Calculated properties

Calculations on a neutral Pd vacancy (site 2 of 5) in Sc3Pd12Sn (P4/mmm) (32-atom cell) with r²SCAN yield a density of states within about 0.4 eV of the Fermi energy of 0.530 states/eV per atom.
With r²SCAN, we obtain for Bi-site Te (Te(Bi)) (site 3 of 3) in monoclinic Y4SbBi3 (P2/c) (x_Te = 16.7%) a cell parameter a of 7.687 Å, a b lattice parameter of 8.873 Å, a cell length c of 7.685 Å, a mean distance between the dopant and its 6 nearest neighbours of 3.167 Å and a relative change in volume per atom of -0.935 %.
Calculations on a (11-20)-oriented trigonal Pd2Ni2AgIn5 surface (P3m1) (4.4 Å thick layer) with r²SCAN yield a γ_surf of 0.97 J m-2.
Calculations on a (11-20)-oriented trigonal CsCdTlCl6 surface (P312) (6.8 Å thick layer) with r2SCAN+D3(BJ)-ATM yield a theoretical lowest direct band-gap energy E_dir of 2.483 eV.
With PBEsol, we obtain for a neutral Zn-on-Se antisite (site 2 of 3) in Zn2SSe (P1) (36-atom cell, from the pure elements) a defect formation enthalpy ΔHf of 4.45 eV.
Calculations on monoclinic HfZr7Si8 (Cm) with optB88-vdW yield a theoretical energy gap of 0.00 eV.
Calculations on tetragonal FeCoNi8 (P4/m) with r²SCAN yield a density of states within about 0.4 eV of the Fermi energy of 1.024 states/eV per atom, a spin polarisation near the Fermi level of -69.70 %, a G_VRH of 99.26 GPa, a VRH-averaged elastic modulus E of 258.1 GPa, a maximum local spin moment of 3.111 μB and a CoNi4–FeNi4 mixing energy (I4/m endmembers as reference) of -1.698 meV per atom.
Calculations on a neutral Pt-on-Te antisite in Ti6PtTe2 (P-62m) (27-atom cell) with r²SCAN yield a density of states within about 0.4 eV of the Fermi energy of 0.878 states/eV per atom.
With LDA, we obtain for an ultrathin sheet of monoclinic titanium(III) chloride (TiCl3) (C2/c) (2-layer) (remark: doubtful: the smearing may have much effect on the result) a total magnetic moment per atom of 0.25 μB per atom.
Calculations on a (101)-oriented tetragonal Lu2BiO2 surface (I4/mmm) (7.2 Å thick layer) with r²SCAN yield a density of states within about 0.2 eV of the Fermi energy of 0.201 states/eV per atom.
With AM05, we obtain for a (10-10)-oriented hexagonal CrRhAs surface (P-62m) (16.6 Å thick layer) (remark: not the ground state; doubtful: it includes the strain energy of another functional's geometry) a γ_surf of 1.64 J m-2.
Calculations on neutral In on the Al site (In(Al)) (next to 2 As and 2 Sb) in monoclinic In2AlAsSb2 (Pm) (24-atom cell, chemical potentials of the pure elements) with PBEsol (remark: doubtful: it includes the strain energy of another functional's geometry) yield a defect formation enthalpy ΔHf of 0.17 eV.
With HSE06, we obtain for neutral Y on the Sb site (Y(Sb)) in monoclinic YPb2SbO6 (C2/m) (40-site supercell) a theoretical largest eigenvalue gap in the neighborhood of the Fermi level of 1.887 eV, a theoretical E_LUMO − E_HOMO of 0.839 eV, a net spin magnetic moment per cell of 2 μB and a maximum local spin moment of 0.375 μB.
Calculations on a (100)-oriented monoclinic Sr2In3Bi2 surface (C2/m) (11.2 Å thick layer) with PBEsol yield a vacuum work function of 3.66 eV.
Calculations on a neutral Cd-on-Zn antisite in Mg2CdZn2Se5 (I-4m2) (30-atom cell) with DD-PBE0 yield a theoretical largest eigenvalue gap in the neighborhood of the Fermi level of 2.610 eV and a theoretical E_LUMO − E_HOMO of 2.610 eV.
With HSE03, we obtain for a (100) film of Y2Ge3N4O3 (about 8 Å thick (on the ordered crystal's own axes), with P for the outermost N) a theoretical lowest direct band-gap energy E_dir of 0.665 eV.
With PBEsol, we obtain for a (010)-oriented monoclinic Mg2La3In4 surface (C2/m) (9.9 Å thick layer) a γ_surf of 0.98 J m-2.
Calculations on a (100)-oriented monoclinic MgPbS2 surface (C2/m) (22.5 Å thick layer) with r2SCAN+rVV10 yield a theoretical lowest direct band-gap energy E_dir of 1.922 eV.
Calculations on Ge substituting for Si in Zn2SnSiN4 (Pmn21) (1 in 4) with LDA (remark: doubtful: it includes the strain energy of another functional's geometry) yield an energy of substitution of 2.33 eV.
Calculations on neutral Cu in an interstitial position (Cu(i)) in rhombohedral VSn3S8 (R-3m) (24-site supercell) with HSE06 yield a density of states within about 0.4 eV of the Fermi energy of 0.364 states/eV per atom, a spin polarisation near the Fermi level of 45.42 %, a net spin magnetic moment per cell of 3.003 μB and a maximum local spin moment of 1.762 μB.
Calculations on cubic TiCoNiZn (F-43m) with r2SCAN+rVV10 yield a density of states within about 0.2 eV of the Fermi energy of 0.837 states/eV per atom and a Fermi-surface average of vF of 2.838 10⁵ m/s.
With rev-vdW-DF2, we obtain for trigonal TiSn2S6 (P-31m) a V/N of 21.9 A^3/atom.
With DSH, we obtain for a neutral In vacancy (site 1 of 2) in NaIn2BiI6 (R3) (30-atom cell) a theoretical E_LUMO − E_HOMO of 1.495 eV, a net spin magnetic moment per cell of 1 μB and a maximum local spin moment of 0.360 μB.
With PBEsol, we obtain for vanadium-site W (W(V)) (site 1 of 3) in trigonal TiTa2V3C3 (P3m1) (1 out of 12) a density of states within about 0.4 eV of the Fermi energy of 0.632 states/eV per atom.
Calculations on In-site Pb (Pb(In)) in fluorite-type PtIn2 (1 out of 16) with PBEsol yield a density of states within about 0.4 eV of the Fermi energy of 0.426 states/eV per atom.
Calculations on Sc substituting for Ti in MgTi2O5 (C2/c) (1 in 12) with PBEsol (remark: doubtful: the moment doesn't fit the electron count, so bands are partly filled on this k-mesh) yield a net spin magnetic moment per cell of 0.768 μB and a maximum local spin moment of 0.244 μB.
Calculations on a sheet of BiSbSe3 (Pmn21) (3 layers) with LDA (remark: doubtful) yield an electron affinity (EA) of 4.51 eV.
With optB86b-vdW, we obtain for Te-site Bi (Bi(Te)) in orthorhombic SnTeS4 (Pmn21) (1 out of 4) (remark: doubtful: it includes the strain energy of another functional's geometry) an energy of substitution of -0.38 eV.
Calculations on a (010)-oriented monoclinic La2Fe2Al2C surface (C2/m) (10.5 Å thick layer) with MACE-MPA-0 (machine-learned potential) yield a γ_surf of 1.22 J m-2.
Calculations on the (110) surface of Nb5Mo4 (I4/mmm) (13.6 Å film) with r²SCAN yield a γ_surf of 2.59 J m-2.
Calculations on Lu6In2S7O5 (P1) with r²SCAN yield a formation enthalpy of -2.39 eV atom⁻¹.
Calculations on a (110)-oriented tetragonal Ti2Nb2CN3 surface (P4/mmm) (4.3 Å thick layer) with PBEsol yield a vacuum work function of 3.11 eV.